## clean Mo(110), surface Mo atom (bonded to 10 Mo, and to O of the adsorbate; 0.2 Å above the adsorbate-free surface's top heavy atom; one of 3 alike) beside intact adsorbed Hf(OMe)4, coverage 0.89 × 10¹⁴ cm⁻²
PBEsol ΔSCF on r2SCAN+rVV10 geometries results
remark: its lab check passed, but had no case like this
core-level Mo 3d5/2 binding energy (from the Fermi level, calibrated to one measured line): 227.96 eV
core-level Mo 3d5/2 binding-energy shift (relative to the substrate's own line): 0.06 eV